First-principles data

hexagonal diplatinum silicide (space group P-62m); r²SCAN; incompressibility 218 GPa